r2SCAN+rVV10 run on Sb2O2(SeO3) (space group Aem2) finished: net spin moment = 0.00 μ_B/atom
DFT (PBEsol) run on tetragonal AlMnPd2 (space group #139) (remark: the magnetic order is undecided) finished: net spin moment = 0.00 μ_B/atom
r2SCAN+rVV10 run on MnHf3S8 (space group R-3m) finished: net spin moment = 0.00 μ_B/atom
DFT (r2SCAN) run on monoclinic Nb2TiZnO8 (space group #3) finished: net spin moment = 0.00 μ_B/atom
DFT (r2SCAN) run on tetragonal AlPt12Cr3 (space group #123) (remark: the magnetic order is undecided) finished: net spin moment = 0.55 μ_B/atom
DFT (r2SCAN) run on tetragonal InAu2Ho2 (space group #127) (remark: 4f moments left out) finished: net spin moment = 0.00 μ_B/atom
HSEsol run on tetragonal In8As7NS32 (space group #82) finished: net spin moment = 0.00 μ_B/atom
r2SCAN+U run on hexagonal KGe2V3O9 (space group #194) finished: net spin moment = 0.00 μ_B/atom
r2SCAN+rVV10 run on tetragonal Cu3SiSe4 (space group #121) finished: net spin moment = 0.00 μ_B/atom
DFT (r2SCAN) run on orthorhombic Co5Fe (space group #65) finished: net spin moment = 2.07 μ_B/atom
r2SCAN+rVV10 run on hexagonal InAuMg (space group #189) finished: net spin moment = 0.00 μ_B/atom
DFT (r2SCAN) run on orthorhombic TiLu4N5 (space group #71) finished: net spin moment = 0.00 μ_B/atom
DFT (r2SCAN) run on rhombohedral Al3GaU2 (space group #166) finished: net spin moment = 0.00 μ_B/atom
DFT (r2SCAN) run on κ-sodium disilicate finished: net spin moment = 0.00 μ_B/atom
DFT (r2SCAN) run on rhombohedral Fe4CoBi5O15 (space group #161) finished: net spin moment = 0.00 μ_B/atom
DFT (r2SCAN) run on cubic Ir6Y2B (space group #225) finished: net spin moment = 0.00 μ_B/atom
r2SCAN+U run on monoclinic RuCoSrO5 (space group #14) finished: net spin moment = 0.00 μ_B/atom
r2SCAN+rVV10 run on rhombohedral ZnMgTeSe (space group #160) finished: net spin moment = 0.00 μ_B/atom
HSEsol run on Cs2AgScBr6 (space group Fm-3m) finished: net spin moment = 0.00 μ_B/atom
DFT (r2SCAN) run on Sc3Ru2Zn (space group P4/mmm) finished: net spin moment = 0.00 μ_B/atom
r2SCAN+rVV10 run on monoclinic TcBi23Te24Se24 (space group #8) finished: net spin moment = 0.04 μ_B/atom
r2SCAN+rVV10 run on monoclinic Nb3Sr4O10 (space group #14) finished: net spin moment = 0.00 μ_B/atom
r2SCAN+rVV10 run on rhombohedral WIn6O12 (space group #148) finished: net spin moment = 0.00 μ_B/atom
hybrid DFT (HSE06) run on alpha-gallium phosphate finished: net spin moment = 0.00 μ_B/atom
DFT (r2SCAN) run on hexagonal Pt3KSi (space group #191) finished: net spin moment = 0.00 μ_B/atom
hybrid DFT (HSE06) run on BaW2O6 (space group Cmcm) finished: net spin moment = 0.10 μ_B/atom
DFT (r2SCAN) run on orthorhombic GaZn3Li (space group #63) finished: net spin moment = 0.00 μ_B/atom
r2SCAN+rVV10 run on monoclinic VSe5 (space group #12) finished: net spin moment = 0.00 μ_B/atom
DFT (r2SCAN) run on cubic Pt10Mg5Si16 (space group #216) finished: net spin moment = 0.00 μ_B/atom
DFT (r2SCAN) run on WCo (space group P63/mmc) (remark: the magnetic order is undecided) finished: net spin moment = 0.00 μ_B/atom
DFT (r2SCAN) run on trigonal Lu2CH2 (space group #164) finished: net spin moment = 0.00 μ_B/atom
DFT (r2SCAN) run on tetragonal W3NbTa6 (space group #123) finished: net spin moment = 0.00 μ_B/atom